Simulation summary

r2SCAN predicts that an O atom (bonded to 1 In and 3 Zn at 1.92 to 2.30 Å) in amorphous In-Ga-Zn oxide (In:Ga:Zn = 10:1:1) (defect-free, quenched sample 5) (remark: such values missed their lab check; a learned potential made the glass) has a quadrupole coupling C_Q of ¹⁷O of -2.08 MHz and a field-gradient asymmetry η of 0.52.

HSE06 on r2SCAN geometries gives an O atom (bonded to 1 In, 1 Ga and 1 Zn at 1.82 to 2.17 Å) in amorphous In-Ga-Zn oxide (In:Ga:Zn = 1:3:6) (defect-free, quenched sample 8) (remark: such values missed their lab check; a learned potential made the glass) a quadrupole coupling C_Q of ¹⁷O of 5.55 MHz.

HSE06 on r2SCAN geometries predicts that an O atom (bonded to 3 Ga; 2.99 Å from the defect) at an O vacancy (charge 0; the missing O was bonded to 3 Ga; nearest metals Ga at 1.4 Å, Ga at 1.8 Å, Ga at 2.2 Å, Ga at 2.8 Å and Ga at 3.0 Å) in a-Ga2O3 (remark: such values missed their lab check; a learned potential made the glass) has a quadrupole coupling C_Q of ¹⁷O of 4.67 MHz.

HSE06 on r2SCAN geometries gives an O atom (bonded to 1 In, 1 Ga and 2 Zn at 1.92 to 2.19 Å) in amorphous In-Ga-Zn oxide (In:Ga:Zn = 1:2:1) (defect-free, quenched sample 5) (remark: such values missed their lab check; a learned potential made the glass) a quadrupole coupling C_Q of ¹⁷O of 1.36 MHz.

HSE06 on r2SCAN geometries gives an O atom (bonded to 4 Zn; 3.04 Å from the defect) at interstitial H (charge -1; as a hydroxyl; nearest metals Zn at 2.3 Å, Zn at 2.3 Å, Zn at 2.5 Å, Zn at 2.6 Å and Zn at 2.8 Å) in amorphous In-Ga-Zn oxide (In:Ga:Zn = 2:1:3) (remark: such values missed their lab check; a learned potential made the glass; metals trap two of the electrons, and in HSE06 such forms are almost never as stable as charge +1; includes a lasting rearrangement of the glass) a quadrupole coupling C_Q of ¹⁷O of 3.04 MHz.

HSE06 on r2SCAN geometries predicts that an O atom (bonded to 1 Ga and 3 Zn; 3.87 Å from the defect) at an O vacancy holding one H (charge +1; as H on metal; the missing O was bonded to 2 Ga and 1 Zn; nearest metals Ga at 1.5 Å, Ga at 2.1 Å, Zn at 2.3 Å, Ga at 3.3 Å and Ga at 3.4 Å) in amorphous Ga-Zn oxide (Ga:Zn = 1:1) (remark: such values missed their lab check; a learned potential made the glass; the sign means little, as η is near 1) has a quadrupole coupling C_Q of ¹⁷O of -2.91 MHz.

LAK on r2SCAN geometries gives an O atom (bonded to 3 In; to 3 In and 1 Zn without the defect; 2.55 Å from the defect) at an O vacancy (charge 0; the missing O was bonded to 4 In; nearest metals In at 2.0 Å, In at 2.0 Å, In at 2.5 Å, In at 2.6 Å and In at 3.3 Å) in indium zinc oxide (amorphous, 2 In per 1 Zn) (remark: such values missed their lab check; a learned potential made the glass; it may ionize in a larger cell; includes a lasting rearrangement of the glass) a quadrupole coupling C_Q of ¹⁷O of 4.19 MHz.

HSE06 on r2SCAN geometries gives an O atom (bonded to 2 In and 2 Zn at 2.02 to 2.27 Å) in a-InGaZnO (In:Ga:Zn = 5:1:3) (undefected host, quenched structure no. 6) (remark: such values missed their lab check; a learned potential made the glass) a quadrupole coupling C_Q of ¹⁷O of 3.42 MHz.

LAK on r2SCAN geometries predicts that an O atom (bonded to 2 In and 1 Zn; 3.63 Å from the defect) at an O vacancy holding one H (charge +1; as H on metal; the missing O was bonded to 3 In; nearest metals In at 1.9 Å, In at 2.3 Å, In at 2.6 Å, Zn at 3.3 Å and Zn at 3.3 Å) in indium zinc oxide (amorphous, 1 In per 1 Zn) (remark: such values missed their lab check; a learned potential made the glass; includes a lasting rearrangement of the glass) has a quadrupole coupling C_Q of ¹⁷O of 3.40 MHz.

LAK on r2SCAN geometries predicts that an O atom (bonded to 2 In and 1 Ga; 3.16 Å from the defect) at interstitial H (charge +1; as a hydroxyl; nearest metals Ga at 2.3 Å, In at 2.5 Å, Zn at 2.5 Å, In at 2.8 Å and In at 3.4 Å) in amorphous InGaZnO4 (remark: such values missed their lab check; a learned potential made the glass; includes a lasting rearrangement of the glass) has a quadrupole coupling C_Q of ¹⁷O of -4.72 MHz.

LAK on r2SCAN geometries gives an O atom (bonded to 2 In and 1 Ga; to 3 In without the defect; 3.18 Å from the defect) at interstitial H (charge -1; as a hydroxyl; nearest metals In at 2.8 Å, In at 2.8 Å, In at 3.0 Å, In at 3.0 Å and In at 3.2 Å) in indium gallium oxide (amorphous, 2 In per 1 Ga) (remark: such values missed their lab check; a learned potential made the glass; metals trap two of the electrons, and in HSE06 such forms are almost never as stable as charge +1; includes a lasting rearrangement of the glass) a quadrupole coupling C_Q of ¹⁷O of 3.63 MHz.

HSE06 on r2SCAN geometries gives an O atom (bonded to 3 In; 3.39 Å from the defect) at an O vacancy holding one H (charge -1; as H on metal; the missing O was bonded to 1 In, 1 Ga and 1 Zn; nearest metals Ga at 1.5 Å, In at 1.8 Å, Zn at 2.1 Å, In at 3.6 Å and In at 3.6 Å) in a-InGaZnO (In:Ga:Zn = 2:1:1) (remark: such values missed their lab check; a learned potential made the glass; it may ionize in a larger cell; metals trap two of the electrons, and in HSE06 such forms are almost never as stable as charge +1) a quadrupole coupling C_Q of ¹⁷O of 5.73 MHz.